Computed values

W (Im-3m), Co migration by the vacancy mechanism, on W's site, paired with a vacancy of W by RPBE on r²SCAN geometries (remark: not checked against measurements) -> migration barrier in all three dimensions 1.59 eV, peak energy of the highest impurity–vacancy exchange step, measured from the most strongly bound impurity–vacancy pair 0.64 eV, binding energy of the solute–vacancy pair (positive values mean binding) 0.18 eV
water-induced Ga–As bond scission in aqueous Ga(OH)2(H2O)-AsH2 (a molecular model of GaAs), pure-water hydrolysis, 4 explicit water molecules added by PBE0-D3(BJ)/SMD//B3LYP-D4 (remark: this method missed its lab check; in ωB97M-V/SMD it lies below a neighboring minimum, so is no barrier from that side; includes the metal's uptake of water; the metal may hold too few waters) -> relative free energy of TS2 at 25 °C (Ga-As cleavage, separated reactants taken as zero) 26.9 kJ mol⁻¹
Si_Al substitutional defect in an Mo(110)/amorphous Al2O3/Mo(110) metal-insulator-metal stack, site in the amorphous Al2O3 film with 4 O bonds, 3.1 Å from the electrode's outermost plane at interface 1, 8.9×10¹³ cm⁻² by r2SCAN (remark: one site in one model; not checked against measurements) -> formation energy at the electrode's Fermi level (against Si and fcc Al) 1.54 eV
the gas-phase reaction CH3Cl → CH2Cl + H by a collision-limit estimate on r²SCAN-D4//PBE0-D3(BJ) (remark: not checked against measurements) -> log₁₀ of the upper-bound high-pressure-limit rate coefficient in s⁻¹ at 200 °C -26.0, log₁₀ of the upper-bound high-pressure-limit rate coefficient in s⁻¹ at 300 °C -18.4, log₁₀ of the upper-bound high-pressure-limit rate coefficient in s⁻¹ at 400 °C -13.0
H-covered Ru(0001) (θ = 1 ML, fcc sites), surface Ru atom (bonded to 2 H and 9 Ru; level with the adsorbate-free surface's top heavy atom; one of 3 alike) beside reacted ZrCp(NMe2)3 (turned into C11H24N3Zr (with H from the slab, with no bond to the surface)), adsorbate coverage of 0.99 per nm² by r²SCAN ΔSCF on r²SCAN+rVV10 geometries (remark: its lab check passed, but had no case like this; other products may be lower) -> Ru 3d5/2 core-electron binding energy (CEBE) from EF on a scale anchored to one measured line 279.72 eV, Ru 3d5/2 binding energy shift relative to the substrate peak -0.28 eV, Ru 3d5/2 CLS in the initial-state approximation, relative to the substrate peak -0.22 eV, Ru 3d5/2 XPS shift due to final-state effects, measured from the substrate's own peak -0.06 eV
slab model of the orthorhombic Pca21 ZrO2 (101) surface (free-standing, 8 cation layers), polar direction c, strained -3% along both in-plane directions, no surface passivation, sides designated by the polarization of the bulk-truncated slab by r²SCAN+rVV10 (remark: not checked against measurements; the film left that phase as it relaxed, and what it became depends on the search) -> effective CN in cation plane 7, counted from the surface toward which the polarization points 6.3, effective CN in cation plane 8, counted from the surface toward which the polarization points 5.0
monoclinic P21/c ZrO2 with 3.12% cation-site Ba doping and 1.56% of O sites vacant for charge compensation, film constrained in plane to the (001) net of the polar phase, biaxially strained by -1%, own lowest-energy orientation, alloy modeled by one Zr31BaO63 SQS by r²SCAN+rVV10 -> effective coordination of Ba atoms 5.8, average bond distance of Ba to its bonded neighbors 2.551 angstrom, effective coordination of Zr atoms 6.6, average bond distance of Zr to its bonded neighbors 2.130 angstrom, effective coordination of O atoms 3.3, average bond distance of O to its bonded neighbors 2.131 angstrom
NiSi (Pnma), Au diffusion by exchange with a vacancy, at a Si lattice site with a paired Si vacancy, cell axes ordered b < a < c by r2SCAN (remark: not checked against measurements; activation energies built on it missed their lab check) -> activation energy for migration in the [010] direction 1.30 eV, upper limit on the migration energy for diffusion in all three dimensions 1.50 eV, peak energy of the highest impurity–vacancy exchange step, measured from the most strongly bound impurity–vacancy pair 0.26 eV
step in which adsorbed Ir(CH2CHCH2)2 and adsorbed O react to give adsorbed Ir(CH2CHCH2)(CH2CHCH) and adsorbed OH on Ir(211) by rev-vdW-DF2 (remark: this method puts whole depositions too far uphill) -> energy of reaction with all species adsorbed separately -0.11 eV
atomic Cl adsorbed on Si0.5Ge0.5(100), with OH on each dimer's Si and H on its Ge, on alternate sides of the row, 0.82 adsorbates per nm² by r²SCAN+rVV10 (remark: not checked against measurements; one random arrangement of the alloy; a bond of the surface opens) -> adsorption energy, negative when adsorption is favourable -2.36 eV, adsorption energy per half Cl2 molecule consumed, free Cl2 as reference -1.05 eV
step in which adsorbed MoOF4 and adsorbed B react to give adsorbed MoOF3 and adsorbed BF on Mo(110) by r²SCAN+rVV10//rev-vdW-DF2 (remark: the same calculation in rev-vdW-DF2 missed its lab check) -> activation barrier with respect to the separately adsorbed reactants 0.72 eV
CH3NH* → CH3* + NH* on Cu(111) by harmonic transition-state theory on r²SCAN+rVV10//rev-vdW-DF2 (remark: the same calculation in rev-vdW-DF2 missed its lab check on barriers) -> log10 of the forward rate constant in s⁻¹ at 200 °C -3.8, log10 of the forward rate constant in s⁻¹ at 300 °C -0.8, log10 of the forward rate constant in s⁻¹ at 400 °C 1.2, log10 of the reverse reaction rate per site in s⁻¹ at unit coverages and 300 °C 0.2